formula	symmetry	case	theory	remark	formation energy [eV]
Cd5S4Se	#166	Se_Cd× defect (site 3 of 3), 30-atom supercell, referenced to the pure elements	PET-MAD-S 1.6 (machine-learned potential)	-	2.43
ZrSi2C3	#25	Zr_i× defect, 24-atom supercell, referenced to the pure elements	OFR2	doubtful: it includes the strain energy of another functional's geometry	1.93
Rb5AgSb2	R-3m	neutral Rb-on-Ag antisite, 32-atom cell, from the pure elements	HSE06 hybrid DFT	doubtful: it includes the strain energy of another functional's geometry	1.56
InGa6Sb7	#8	V_Ga× defect (site 4 of 6), 42-atom supercell, referenced to the pure elements	r2SCAN+D3(BJ)	doubtful	2.40
La2BiSbTe2	#115	Te_i× defect, 24-atom supercell, referenced to the pure elements	WC	doubtful: it includes the strain energy of another functional's geometry	2.55
CrAl	#129	H_i× defect, supercell of 32 atoms, under aluminum-rich conditions	DFT-LDA	doubtful: it includes the strain energy of another functional's geometry	-0.39
Y6IrO12	#148	O_i× defect, 38-atom supercell, referenced to the pure elements	r2SCAN meta-GGA	-	1.30
W3VS6Se2	#44	S_Se× defect, 24-atom supercell, referenced to the pure elements	PET-OMAD-S (machine-learned potential)	doubtful: it includes the strain energy of another functional's geometry	-0.44